First-principles data

When BiNbO2Cl4 in Pm is calculated with r²SCAN+rVV10, the formation energy is -1.63 eV atom⁻¹.